Computed values

near-interface oxygen vacancy in a-La2O3/a-SiO2, 1.2 Å into the amorphous SiO2 from interface 1, total charge 0, reaction: Si-Si + a free H atom → Si• + H-Si, or a bridge of H by HISS + transition-state theory with a kT/h prefactor (remark: one path at one site in one model; not checked against measurements) => log10 of the zero-point-corrected reverse rate per second (at 125 °C) -1.5, log10 of the zero-point-corrected reverse rate per second (at 400 °C) 4.6
O_2Ge≡Si• near the interface of SiO2 on Ge(001), 1.1 Å into the amorphous SiO2 from interface 2, total charge 0, reaction: Si• + H2 → Si-H + H by r2SCAN + transition-state theory with a kT/h prefactor (remark: one path at one site in one model; the bonds that change differ from those named; the released atom ends up bonded, not free; an end point may not be fully relaxed; the same calculation in HSE06 missed its lab check) => log10 of the zero-point-corrected reverse rate per second (at 125 °C) -2.0, log10 of the zero-point-corrected reverse rate per second (at 400 °C) 4.3